Computed values

CrB-type ScSi, (100) face, t_film = 5.9 Å; hybrid DFT (HSE06); calculated bandgap 0.0 eV [lab value: bulk ScSi (Cmcm): band gap = 0 eV (metallic, no gap)]